Calculated properties

Compound & Space group & Theory & Remark & Formation energy [eV per atom] \\
\hline
Mg2EuCu9 & P63/mmc & LDA & - & -0.15 \\
Ge$_8$S$_2$Se$_3$Te$_3$ & Pmm2 & RPBE & doubtful: it includes the strain energy of another functional's geometry & -0.09 \\
Ni-Al compound NiAl$_2$ & I4/mmm & PET-OMat-S (machine-learned potential) & - & -0.39 \\
V$_2$Co$_2$O$_3$F$_9$ & C2 & PBE+U & - & -2.46 \\
SrSnHfZrO6 & R3m & GGA-PBE & - & -2.92 \\
Ir$_2$PdNiSi$_4$ (iridium palladium nickel silicide) & Pm & SevenNet-0 (machine-learned potential) & doubtful: it relaxed to a cell whose proportions differ from the given one's by over 8% & -0.63 \\
CaGeCO & P3m1 & GGA-PBEsol & - & 0.01 \\
ZnIn$_2$SnO$_6$ (zinc indium tin oxide) & P-6m2 & r²SCAN & doubtful: it includes the strain energy of another functional's geometry & -1.63 \\
SnGe2SiO8 & Pmmn & GGA-PBEsol & - & -1.94 \\
WZrTe$_4$ (tungsten zirconium telluride) & P-6m2 & optB88-vdW & - & -0.43 \\
Li$_4$BaN$_2$ (lithium barium nitride) & I4$_1$/amd & MACE-MPA-0 (machine-learned potential) & - & -0.40 \\
Al$_2$GaP$_3$ (aluminum gallium phosphide) & Imm2 & GGA-PBE & - & -0.61 \\
Al5InN6 & P4/mmm & PET-MAD-S 1.6 (machine-learned potential) & - & -1.10 \\
Pd-Au-Ag compound PdAu$_3$Ag & P3m1 & GGA-PBE & - & 0.11 \\
LaLuB$_6$C$_6$ & R3m & PET-OMat-S (machine-learned potential) & doubtful: it relaxed to a cell whose proportions differ from the given one's by over 8% & -0.09 \\
Ir3PtNiSi5 & P4mm & GGA-PBEsol & doubtful: it includes the strain energy of another functional's geometry & -0.35 \\